formula & symmetry & system & functional & remark & result \\
\hline
MnP-type PtGe(110) surface & Pnma, #62 & 7.8 Å film & WC & - & work function 4.72 eV \\
HgBiAs & P3m1 & (11-20) surface, 6.1 Å film & PBEsol & - & surface energy 0.39 J/m2 \\
Sb4O7 & P-1, #2 & - & TPSS & - & hole mass (harmonic mean over directions) 1.688 m_e \\
CsSnTe2S & P-1, #2 & K substituting for Cs, 12.5% K & HSE06 & - & theoretical widest gap near the Fermi level 1.565 eV; theoretical gap between filled and empty levels 1.565 eV \\
β-WB & Cmcm & (100) surface, 6.3 Å film & HSE06 & - & density of states within about 0.2 eV of the Fermi level 0.308 states/eV per atom \\
InAl4P4As(11-20) surface & R3m, #160 & 5.9 Å film & PBEsol+D3(BJ) & doubtful: it includes the strain energy of another functional's geometry & surface energy 1.20 J/m2 \\
TaNbSnO6 (tantalum niobium tin oxide) & Cm, #8 & - & PBEsol & - & formation energy -2.44 eV/atom \\
Ba3SrTa2O9 & P-3m1 & H substituting for O (6-fold site), 1 in 27 & PBEsol & - & substitution energy 5.15 eV \\